Simulation summary

Within GGA-PBEsol, interstitial P in 4H-SiC (P63mc) (4H polytype, charge +3) (remark: from a small supercell, whose images affect the defect strongly) is found to have a distance between P and its 3 nearest C neighbours of 1.83 Å, a distance between P and its 3 nearest Si neighbours of 2.33 Å and a d(P–Si) for the 4th–6th nearest Si atoms of 2.38 Å.